Simulation summary

- In-Ga-O in the amorphous phase (In:Ga at. ratio 1:2), O atom (neighbours Ga at 1.85 Å (which has 4 O), Ga at 1.89 Å (5 O), In at 2.28 Å (6 O)), defect-free, quenched sample 1, 1 eV broadening, energy scale calibrated to ZnO's measured peak: r2SCAN with half a core hole (remark: such values missed their lab check; a learned potential made the glass) onset of the O K-edge absorption (where the cross-section reaches 0.25 Mb) 532.24 eV, centroid of the O K-edge absorption (over 528 to 548 eV) 538.91 eV, peak energy of the O K-edge absorption (1st of 3 peaks) 534.5 eV, peak energy of the O K-edge absorption (2nd of 3 peaks) 538.5 eV, peak energy of the O K-edge absorption (3rd of 3 peaks) 541.2 eV
- monoclinic ZrO<sub>2</sub>, complex formed by Mg on the Zr site and Cl on the O site, charge -2, spin 1/2, on the O site with 3 Zr at a mean 2.09 Å, about C1 symmetry, nucleus: Zr with 7 O at 2.04 to 2.30 Å, 5.63 Å from the atom with the most spin: HSE06 (remark: hardly checked against measurements for such a metal; much of the isotropic part may be the PAW potential's error; the isotropic part is numerically unsure by about 3 MHz; the orbital term is left out, and may be large; the isotropic part lacks core polarization) principal ⁹¹Zr hyperfine value (smallest in size) -5.54 MHz, principal ⁹¹Zr hyperfine value (middle in size) -6.50 MHz, principal ⁹¹Zr hyperfine value (largest in size) -6.85 MHz